Simulation summary

Ta₄Nb₂Mn₇ intermetallic (#166) by r²SCAN -> largest atomic moment 2.84 μB, magnetisation 0.00 T, size of the spin polarisation at Fermi level 0.00 %
nickel titanium telluride NiTi₂Te₅ (#164) by r2SCAN+rVV10 -> largest atomic moment 0.20 μB, magnetisation 0.01 T, size of the spin polarisation at Fermi level 15 %
V3Fe2C2 (I4/mmm) by GGA-PBEsol (remark: the magnetic order is undecided) -> largest atomic moment 0.47 μB, magnetisation 0.00 T, size of the spin polarisation at Fermi level 0.00 %
cobalt iridium boride Co₂IrB (#63) by r²SCAN -> largest atomic moment 1.57 μB, magnetisation 0.97 T, size of the spin polarisation at Fermi level 48 %, lead of parallel spins over the best other order 86 meV per magnetic atom